DFT-PBEsol gives NaIrS2 [P-3m1] a bulk modulus of 78 GPa.
PET-OMAD-S (machine-learned potential) predicts that Ta2Re3W2 [Cm] has a bulk modulus of 291 GPa.
r2SCAN+rVV10 predicts that HfSnTe2 [P4mm] has a bulk modulus of 44 GPa.
SevenNet-0 (machine-learned potential) predicts that caesium iodate [Pmn21] has a bulk modulus of 17 GPa.
DFT-PBEsol gives Y5Sc3As7P [R3m] a bulk modulus of 87 GPa.
PET-MAD-S 1.6+D3(BJ) (machine-learned potential) gives SrAg2TeS [Cmcm] a bulk modulus of 47 GPa.
DFT-PBEsol gives nickel(II) molybdate [Cmcm] a bulk modulus of 75 GPa.
rVV10 predicts that In6TeS2Se3 [P3m1] has a bulk modulus of 29 GPa.
PET-OMat-S (machine-learned potential) gives MoRu4Ni3 [Pmm2] a bulk modulus of 249 GPa.
DFT-HSE06 gives K2Mg2AsSb [P4mm] a bulk modulus of 26 GPa.
PET-OMat-S (machine-learned potential) gives Pd2Hf3Si4 [C2/m] a bulk modulus of 155 GPa.
DFT-PBEsol gives Ti3CuPt2 [P4/mmm] a bulk modulus of 189 GPa.
DFT-PBEsol gives CaY2Au2CuIn3 [Amm2] a bulk modulus of 82 GPa.
DFT-PBEsol gives Sc4Bi2O [I4/mmm] a bulk modulus of 88 GPa.
DFT-PBEsol gives BaIr2GaSn [P4/nmm] a bulk modulus of 113 GPa.
PET-MAD-S 1.6 (machine-learned potential) gives Sc2SbSe [Pmmn] a bulk modulus of 77 GPa.